DFT results

SiH₃F (silyl fluoride) (P2₁/c)
functional: HSE06+D3
avg. NN distance at the Si site (3 neighbors): 1.474 Å